First-principles data

| Formula | Space group | Method | Remark | DOS within ~0.2 eV of E_F [states/eV per atom] |
|---|---|---|---|---|
| trigonal HfS6W2 | P-31m | HSE06+D3(BJ) | - | 0.348 |
| tetragonal GeRu5Si4 | P4/mmm | MS2 | doubtful: the k-mesh, or the interpolation on it, may be too coarse | 0.107 |